Calculated properties

rhombohedral Cd₄Hg₂SSe₅ (No. 146), neutral Cd vacancy (VCd) (site 1 of 2), 24-atom cell, from the pure elements by DFT-r2SCAN => E_form 3.75 eV
trigonal Mo₃SnS₆Se₂ (No. 156), neutral Mo vacancy (VMo) (site 3 of 3), 36-atom cell, from the pure elements by DFT-r2SCAN (remark: doubtful: it includes the strain energy of another functional's geometry) => E_form 5.77 eV
ZrMoS2Te2 (P3m1), neutral S vacancy (next to 3 Mo), 24-atom cell, from the pure elements by rVV10 => E_form 3.35 eV
monoclinic In₅GaP₆ (No. 8), neutral In vacancy (VIn) (site 3 of 5), 36-atom cell, from the pure elements by PBEsol+D3(BJ) (remark: doubtful: it includes the strain energy of another functional's geometry) => E_form 4.65 eV
tetragonal VPd₂Zn (No. 123), neutral Zn vacancy (Vac_Zn), 32-atom cell, from the pure elements by r2SCAN+SOC (remark: doubtful: it includes the strain energy of another functional's geometry) => E_form 1.55 eV
monoclinic Ti₅Te₈ (No. 12), neutral Te vacancy (VTe) (site 2 of 3), 26-atom cell, Te-rich by r2SCAN+SOC (remark: doubtful: it includes the strain energy of another functional's geometry) => E_form 2.76 eV
Zr2TiMoC4 (R3m), neutral C interstitial, 32-atom cell, from the pure elements by DFT-HSE06 (remark: doubtful: it includes the strain energy of another functional's geometry) => E_form 3.09 eV
rhombohedral SrCaSSe (No. 160), neutral S vacancy (VS), 28-atom cell, from the pure elements by r2SCAN+D3(BJ)-ATM => E_form 5.60 eV
InSe₂, neutral In vacancy (VIn) in a sheet, 24-atom cell, In-rich by r2SCAN+D3(BJ)-ATM => E_form 4.07 eV
orthorhombic B₄PAs₂Sb (No. 25), neutral As vacancy (VAs) (site 1 of 2), 32-atom cell, from the pure elements by DFT-r2SCAN => E_form 5.80 eV
monoclinic In₃Al₄As₇ (No. 8), neutral interstitial H atom (Hᵢ), 42-atom cell, from the pure elements by DFT-PBEsol => E_form 1.37 eV
monoclinic Hf₂ZrNi₄Si₄ (No. 12), neutral antisite Ni on the Si sublattice (NiSi) (9-fold site), 33-atom cell, from the pure elements by SevenNet-0 (machine-learned potential) => E_form 1.12 eV
trigonal Ta₂Nb₃C₂N₃ (No. 156), neutral N vacancy (VN) (site 2 of 3), 40-atom cell, from the pure elements by DFT-r2SCAN => E_form 3.98 eV
tetragonal In₂GaAlSb₄ (No. 115), neutral antisite Al on the Ga sublattice (AlGa), 32-atom cell, from the pure elements by WC (remark: doubtful: it includes the strain energy of another functional's geometry) => E_form -0.11 eV
TiSn3S6Se2 (P-3m1), neutral Sn vacancy (next to 3 S and 3 Se), 36-atom cell, from the pure elements by PET-OMat-S+D3(BJ) (machine-learned potential) => E_form 2.06 eV
tetragonal Cs₃NbO₈ (No. 121), neutral Cs vacancy (VCs) (8-fold site), 24-atom cell, from the pure elements by GAM (remark: doubtful: it includes the strain energy of another functional's geometry) => E_form 3.26 eV
tetragonal Pd₁₂Zn₃Bi (No. 123), neutral antisite Bi on the Pd sublattice (BiPd) (site 3 of 5), 32-atom cell, from the pure elements by PET-OMat-S (machine-learned potential) => E_form 0.07 eV
tetragonal Mg₄AuCu (No. 97), neutral Au vacancy (VAu), 48-atom cell, from the pure elements by optB88-vdW (remark: doubtful: it includes the strain energy of another functional's geometry) => E_form 2.01 eV
LaAu10Ag2 (P-1), neutral H interstitial, 26-atom cell, from the pure elements by PET-MAD-S 1.6 (machine-learned potential) => E_form 0.63 eV
rhombohedral Zr₂Ti₂VC₅ (No. 166), neutral Ti vacancy (Vac_Ti), 40-atom cell, from the pure elements by DFT-r2SCAN => E_form 8.54 eV
tetragonal Ba₂Pd₄AuGe₃ (No. 115), neutral Ge vacancy (VGe) (4-fold site), 30-atom cell, from the pure elements by r2SCAN+SOC (remark: doubtful: it includes the strain energy of another functional's geometry) => E_form 0.43 eV
triclinic ordered Hg₀.₅Zn₀.₅Te (No. 1), neutral Hg vacancy (VHg) (site 2 of 3), 24-atom cell, from the pure elements by DFT-HSE06 (remark: doubtful: it includes the strain energy of another functional's geometry) => E_form 2.23 eV
tetragonal RbMg₄Bi₃ (No. 123), neutral Mg vacancy (VMg), 32-atom cell, from the pure elements by DFT-HSE06 (remark: doubtful: it includes the strain energy of another functional's geometry) => E_form 2.20 eV
trigonal Ga₈P₂As₃Sb₃ (No. 156), neutral Ga vacancy (VGa) (site 7 of 8), 48-atom cell, from the pure elements by PET-MAD-S 1.6 (machine-learned potential) => E_form 4.07 eV